{"compound": "a-HfO2 surface covered with fluorine at 6.7 atoms/nm²", "system": "reaction MoO2Cl2 → MoO2Cl* + Cl* at a full inhibitor layer of (dimethylamino)trimethylsilane (bound by SiMe3(NMe2) + F* → C2H6N* + SiC3H9F; 2.5 per nm²), less one molecule per cell,, slab cell with a surface area of 1.19 nm²", "method": "r2SCAN+rVV10", "remark": "one patch of a glass that a learned potential made; the slab has a lower form", "r‡(Mo–F) for the reacting atoms [Å]": 2.20, "r‡(Cl–Hf) for the reacting atoms [Å]": 2.63, "r‡(Mo–Cl) for the reacting atoms [Å]": 2.92, "r‡(F–Hf) for the reacting atoms [Å]": 2.49}